DFT results

Calculations on polar Pca2₁ Hf0.5Zr0.5O2 containing Bi on 12.5% of cation sites together with compensating O-site vacancies on 3.12% of O sites (stress-free cell, one SQS of composition Hf14Zr14Bi4O62, uniform +P to -P reversal, polar ↔ spacer layers) with LDA (remark: the same calculation in r2SCAN+rVV10 missed its lab check; real films switch at far lower fields) yield an ideal coercive field from the steepest point of the switching energy profile, forward of 9.6 MV/cm and an intrinsic switching field from the maximum slope of the energy path, backward of 4.6 MV/cm.
With LDA, we obtain for wurtzite AlN with 4.17% Ca and 2.08% V on the cation sublattice (0 GPa, one Al45Ca2VN48 quasirandom supercell, spatially uniform +P to −P switching through P6_3/mmc) (remark: the same calculation in r2SCAN+rVV10 missed its lab check; real films switch at far lower fields) an ideal coercive field from the steepest point of the switching energy profile, forward of 24.8 MV/cm and an intrinsic switching field from the maximum slope of the energy path, backward of 25.0 MV/cm.
Calculations on polar orthorhombic (Pca21) HfO2 with Al on 12.5% of the cation sites and compensating vacancies on 3.12% of the O sites, with the dopants filling adjacent cation planes in turn, normal to the polar phase's c axis (stress-free, Hf28Al4O62 cell, uniform polarization reversal with oxygen crossing the cation planes, through Pbcm) with LDA (remark: the same calculation in r2SCAN+rVV10 missed its lab check; real films switch at far lower fields) yield an ideal coercive field from the steepest point of the switching energy profile, forward of 13.4 MV/cm and an intrinsic switching field from the maximum slope of the energy path, backward of 13.4 MV/cm.
With LDA, we obtain for wurtzite AlN with 25% Mg and 12.5% Ta on the cation sublattice (ε = -2% (biaxial), (0001) film, Al30Mg12Ta6N48 SQS supercell, collective wurtzite-to-wurtzite inversion via the layered-hexagonal geometry) (remark: the same calculation in r2SCAN+rVV10 missed its lab check; real films switch at far lower fields) an ideal coercive field from the steepest point of the switching energy profile, forward of 30.2 MV/cm and an intrinsic switching field from the maximum slope of the energy path, backward of 28.5 MV/cm.
With r2SCAN, we obtain for polar Pca2₁ ZrO2 containing Sc on 6.25% of cation sites together with compensating O-site vacancies on 1.56% of O sites (biaxially strained (-3%) (001) film, single Zr30Sc2O63 SQS, coherent polarization reversal through the tetragonal structure) (remark: the same calculation in r2SCAN+rVV10 missed its lab check; real films switch at far lower fields) an ideal coercive field from the steepest point of the switching energy profile, forward of 8.7 MV/cm and an intrinsic switching field from the maximum slope of the energy path, backward of 8.2 MV/cm.
With r2SCAN, we obtain for wurtzite ZnO with Mg on 66.7% of the cation sites ((0001) film at -2% biaxial strain, one quasi-random Mg32Zn16O48 cell, uniform polarization reversal through the layered hexagonal structure) (remark: the same calculation in r2SCAN+rVV10 missed its lab check; real films switch at far lower fields) an ideal coercive field from the steepest point of the switching energy profile, forward of 32.8 MV/cm and an intrinsic switching field from the maximum slope of the energy path, backward of 32.8 MV/cm.
With PBEsol, we obtain for polar orthorhombic (Pca21) Hf0.5Zr0.5O2 with La on 6.25% of the cation sites and compensating vacancies on 1.56% of the O sites ((111) film at +1% biaxial strain, one quasi-random Hf15Zr15La2O63 cell, uniform polarization reversal with oxygen crossing the cation planes, through Pbcm) (remark: the same calculation in r2SCAN+rVV10 missed its lab check; real films switch at far lower fields) an ideal coercive field from the steepest point of the switching energy profile, forward of 17.6 MV/cm and an intrinsic switching field from the maximum slope of the energy path, backward of 16.5 MV/cm.
Calculations on Al–Ce co-doped polar o-phase HfO2 (Pca2_1) with Al on 12.5% and Ce on 6.25% of cation sites, compensated by vacancies on 3.12% of O sites (no applied stress, one quasirandom Hf26Al4Ce2O62 supercell, single-domain homogeneous reversal, Pbcm-mediated, O crossing from one side of the cation planes to the other) with LDA (remark: the same calculation in r2SCAN+rVV10 missed its lab check; real films switch at far lower fields) yield an ideal coercive field from the steepest point of the switching energy profile, forward of 17.5 MV/cm and an intrinsic switching field from the maximum slope of the energy path, backward of 17.1 MV/cm.
With PBEsol, we obtain for polar Pca2₁ ZrO2 containing Yb on 6.25% of cation sites together with compensating O-site vacancies on 1.56% of O sites (no applied stress, one quasirandom Zr30Yb2O63 supercell, single-domain homogeneous reversal, Pbcm-mediated, O crossing from one side of the cation planes to the other) (remark: the same calculation in r2SCAN+rVV10 missed its lab check; real films switch at far lower fields) an ideal coercive field from the steepest point of the switching energy profile, forward of 16.0 MV/cm and an intrinsic switching field from the maximum slope of the energy path, backward of 14.7 MV/cm.
With PBEsol, we obtain for polar orthorhombic (Pca21) HfO2 (-1% biaxially strained (011) film, homogeneous polarization reversal along the T-phase path) (remark: the same calculation in r2SCAN+rVV10 missed its lab check; real films switch at far lower fields) an ideal coercive field from the steepest point of the switching energy profile, forward of 18.1 MV/cm and an intrinsic switching field from the maximum slope of the energy path, backward of 18.0 MV/cm.
Calculations on polar Pca2₁ Hf0.5Zr0.5O2 containing Ga on 6.25% of cation sites together with compensating O-site vacancies on 1.56% of O sites ((001) film with ε_xx = ε_yy = -2% in the film plane, one Hf15Zr15Ga2O63 SQS supercell, homogeneous reversal, former spacer layers carrying the polarization afterwards and former polar layers acting as spacers) with LDA (remark: the same calculation in r2SCAN+rVV10 missed its lab check; real films switch at far lower fields) yield an ideal coercive field from the steepest point of the switching energy profile, forward of 8.2 MV/cm and an intrinsic switching field from the maximum slope of the energy path, backward of 5.8 MV/cm.
With PBEsol, we obtain for wurtzite GaN with 25% Zn and 25% Ti on the cation sublattice (0 GPa, one Ga24Zn12Ti12N48 quasirandom supercell, spatially uniform +P to −P switching through P6_3/mmc) (remark: the same calculation in r2SCAN+rVV10 missed its lab check; real films switch at far lower fields) an ideal coercive field from the steepest point of the switching energy profile, forward of 21.0 MV/cm and an intrinsic switching field from the maximum slope of the energy path, backward of 19.4 MV/cm.
With LDA, we obtain for wurtzite GaN alloyed with Lu at 16.7% of the cation sites (ε = +3% (biaxial), (0001) film, Ga40Lu8N48 SQS supercell, collective wurtzite-to-wurtzite inversion via the layered-hexagonal geometry) (remark: the same calculation in r2SCAN+rVV10 missed its lab check; real films switch at far lower fields) an ideal coercive field from the steepest point of the switching energy profile, forward of 26.2 MV/cm and an intrinsic switching field from the maximum slope of the energy path, backward of 26.3 MV/cm.
Calculations on polar o-phase ZrO2:Ce (12.5% of cations) with the Ce atoms clustered on neighbouring sites (Zr28Ce4O64 cell, zero applied stress, homogeneous P reversal with polar → spacer and spacer → polar layer transformation) with r2SCAN+rVV10 (remark: this method missed its lab check; real films switch at far lower fields) yield an ideal coercive field from the steepest point of the switching energy profile, forward of 6.7 MV/cm and an intrinsic switching field from the maximum slope of the energy path, backward of 4.3 MV/cm.
Calculations on wurtzite AlN with 8.33% Ca and 4.17% V on the cation sublattice (0 GPa, one Al42Ca4V2N48 quasirandom supercell, spatially uniform +P to −P switching through P6_3/mmc) with r2SCAN+rVV10 (remark: this method missed its lab check; real films switch at far lower fields) yield an ideal coercive field from the steepest point of the switching energy profile, forward of 25.9 MV/cm and an intrinsic switching field from the maximum slope of the energy path, backward of 25.6 MV/cm.
Calculations on polar Pca2₁ ZrO2 containing Ca on 3.12% of cation sites together with compensating O-site vacancies on 1.56% of O sites (biaxially strained (+1%) (111) film, single Zr31CaO63 SQS, coherent polarization reversal through the tetragonal structure) with r2SCAN (remark: the same calculation in r2SCAN+rVV10 missed its lab check; real films switch at far lower fields) yield an ideal coercive field from the steepest point of the switching energy profile, forward of 7.7 MV/cm and an intrinsic switching field from the maximum slope of the energy path, backward of 4.7 MV/cm.
With LDA, we obtain for polar orthorhombic HfO2 containing Zr on 50% of the cation sites in a planar arrangement, adjacent cation planes normal to the a axis being filled in turn (Hf16Zr16O64 cell, zero applied stress, homogeneous P reversal with polar → spacer and spacer → polar layer transformation) (remark: the same calculation in r2SCAN+rVV10 missed its lab check; another path to the same state is lower; real films switch at far lower fields) an ideal coercive field from the steepest point of the switching energy profile, forward of 21.8 MV/cm and an intrinsic switching field from the maximum slope of the energy path, backward of 22.1 MV/cm.
Calculations on Ge-substituted Pca2₁ ZrO2, 6.25% of cation sites ((111) film with ε_xx = ε_yy = -2% in the film plane, one Zr30Ge2O64 SQS supercell, homogeneous reversal, former spacer layers carrying the polarization afterwards and former polar layers acting as spacers) with r2SCAN+rVV10 (remark: this method missed its lab check; the path passes a structure below both polar states; probably an upper bound; real films switch at far lower fields) yield an ideal coercive field from the steepest point of the switching energy profile, forward of 7.3 MV/cm and an intrinsic switching field from the maximum slope of the energy path, backward of 7.9 MV/cm.
With r2SCAN+rVV10, we obtain for Gd–Ce co-doped polar o-phase Hf0.5Zr0.5O2 (Pca2_1) with Gd on 6.25% and Ce on 3.12% of cation sites, compensated by vacancies on 1.56% of O sites (σ = 0, Zr15Hf14Gd2CeO63 SQS (one configuration), homogeneous P reversal through P4_2/nmc) (remark: this method missed its lab check; real films switch at far lower fields) an ideal coercive field from the steepest point of the switching energy profile, forward of 10.0 MV/cm and an intrinsic switching field from the maximum slope of the energy path, backward of 6.1 MV/cm.
Calculations on Nb/N co-substituted polar orthorhombic HfO2, Nb at 12.5% of the cation sublattice and N at 6.25% of the anion sublattice (no applied stress, one quasirandom Hf28Nb4O60N4 supercell, single-domain homogeneous reversal, Pbcm-mediated, O crossing from one side of the cation planes to the other) with LDA (remark: the same calculation in r2SCAN+rVV10 missed its lab check; real films switch at far lower fields) yield an ideal coercive field from the steepest point of the switching energy profile, forward of 18.8 MV/cm and an intrinsic switching field from the maximum slope of the energy path, backward of 18.3 MV/cm.
With r2SCAN, we obtain for polar Pca2₁ Hf0.5Zr0.5O2 containing Sc on 6.25% of cation sites together with compensating O-site vacancies on 1.56% of O sites ((111)-oriented film at -1% epitaxial strain, biaxial, one Hf15Zr15Sc2O63 special quasirandom structure, uniform switching through the Pbcm phase, oxygen ions passing through the cation planes) (remark: the same calculation in r2SCAN+rVV10 missed its lab check; real films switch at far lower fields) an ideal coercive field from the steepest point of the switching energy profile, forward of 17.3 MV/cm and an intrinsic switching field from the maximum slope of the energy path, backward of 16.8 MV/cm.
With r2SCAN+rVV10, we obtain for wurtzite ZnO alloyed with Mg at 16.7% of the cation sites (ε = -2% (biaxial), (0001) film, Zn40Mg8O48 SQS supercell, collective wurtzite-to-wurtzite inversion via the layered-hexagonal geometry) (remark: this method missed its lab check; real films switch at far lower fields) an ideal coercive field from the steepest point of the switching energy profile, forward of 38.7 MV/cm and an intrinsic switching field from the maximum slope of the energy path, backward of 38.3 MV/cm.
Calculations on wurtzite GaN alloyed with Gd at 16.7% of the cation sites (ε = +3% (biaxial), (0001) film, Ga40Gd8N48 SQS supercell, collective wurtzite-to-wurtzite inversion via the layered-hexagonal geometry) with PBEsol (remark: the same calculation in r2SCAN+rVV10 missed its lab check; real films switch at far lower fields) yield an ideal coercive field from the steepest point of the switching energy profile, forward of 26.8 MV/cm and an intrinsic switching field from the maximum slope of the energy path, backward of 26.9 MV/cm.
Calculations on polar Pca2₁ ZrO2 containing Al on 6.25% of cation sites together with compensating O-site vacancies on 1.56% of O sites ((111) film with ε_xx = ε_yy = 0% in the film plane, one Zr30Al2O63 SQS supercell, homogeneous reversal, former spacer layers carrying the polarization afterwards and former polar layers acting as spacers) with PBEsol (remark: the same calculation in r2SCAN+rVV10 missed its lab check; real films switch at far lower fields) yield an ideal coercive field from the steepest point of the switching energy profile, forward of 5.0 MV/cm and an intrinsic switching field from the maximum slope of the energy path, backward of 3.3 MV/cm.